DFT results

| crystal | symmetry | system | method | remark | result |
|---|---|---|---|---|---|
| gas-phase negative ion formation via e⁻ + CHF₂CF₂ → C₂F₄⁻ + H | - | parent molecule: 1,1,2,2-tetrafluoroethyl radical | PBE0-D3(BJ)//ωB97X-D3(BJ) | not checked against measurements | thermochemical threshold at 0 K 2.16 eV |
| near-interface V_O at Si(001)/SiO₂, interface model 2 | - | 1.4 Å into the amorphous SiO2 from interface 1, total charge +1, reaction: Si-H-Si → Si-Si + H on a nearby anion | r²SCAN | one path at one site in one model; only H's modes are counted; not checked against measurements | zero-point energy contribution to the forward reaction barrier for hydrogen (¹H) -0.066 eV; change in forward barrier height due to zero-point energy, deuterated -0.046 eV; change in reverse barrier height due to zero-point energy, H case -0.167 eV; zero-point shift of the backward barrier, ²H -0.118 eV; zero-point energy contribution to ΔE of reaction, with hydrogen 0.101 eV; ΔZPE of reaction for D 0.072 eV |
| gas-phase dissociative electron attachment e⁻ + TeCl(NMe2) → TeCl⁻ + NMe2 | - | - | B2GP-PLYP-D3(BJ)//ωB97X-D3(BJ) | not checked against measurements | thermochemical threshold at 0 K -0.26 eV |
| α-quartz SiO2(0001) with 9.7 geminal silanols per nm² | - | N atom (in a molecule with no bond to the surface; bonded to 2 H and 2 C; donating 2 H bonds to O) of intact adsorbed HNMe2, coverage 0.70 per nm² | PBEsol ΔSCF on r²SCAN+rVV10 geometries | its lab check passed, but had no case like this | N 1s core-level binding energy (CLBE, from the surface's pre-adsorption vacuum level, aligned to one measured peak) 406.75 eV |
| wurtzite ZnO | P63mc | Sn on Zn's site, charge +1, spin 1/2, about C3v symmetry, nucleus: O with 1 Sn at 2.02 Å and 3 Zn at 2.04 Å, 2.02 Å from the atom with the most spin, mean of 4 alike | HSE06 | probably depends on the cell's size | isotropic hyperfine interaction with the oxygen-17 nucleus -138 MHz; anisotropic ¹⁷O hyperfine coupling constant b (A∥ = a + 2b) -9.44 MHz; e²qQ/h for ¹⁷O -2.73 MHz; asymmetry parameter η 0.09; ∫(ρ↑ − ρ↓) dV over the atom's Voronoi cell 0.075 electrons; s-orbital spin population in the atom's PAW sphere 0.015 electrons |
| Li_Al at the 180° (10-10) domain wall in wurtzite AlN | - | zigzag inversion domain wall IDB*, defect charge -2, one defect in every 93 Å² of wall plane, wall held planar throughout its motion | HSE06 on r²SCAN+rVV10 geometries | not checked against measurements | activation energy for motion of an equal area of pristine domain wall 3.071 eV |
| Si–O bond cleavage at SiF₂-O in the SiF₂O(SiH₂O) ring (a cluster model of strained SiO₂) by HF in aqueous solution | - | 3 additional explicit water molecules, 1 M etchant, associative mechanism | PBE0-D3(BJ)/SMD//B3LYP-D4 | this method missed its lab check | complexation free energy at 25 °C (reactant complex minus separated reactants) 29.8 kJ/mol; Gibbs free energy of the first intermediate (adduct) relative to the separated reactants at 25 °C -30.2 kJ/mol; Gibbs energy at 25 °C of the 2nd TS (Si–F bond formation, 2 hydrogen transfers) minus that of the separated reactants 15.1 kJ/mol; G(INT2, adduct) − G(separated reactants) at 25 °C -39.9 kJ/mol; ΔG(INT3, adduct) vs. separated reactants at 25 °C -48.0 kJ/mol; free energy of the third transition state (Si-O bond breaking) with respect to the isolated reactants at 25 °C -37.2 kJ/mol |
| ZB Al₀.₆₇Sc₀.₃₃N:Be (Be on 12.5% of cation sites, compensating V_N on 4.17% of N sites) | - | unstressed, disorder represented by a single Al₂₆Sc₁₆Be₆N₄₆ quasirandom cell | r²SCAN+rVV10 | not checked against measurements | lattice constant a 4.505 Å |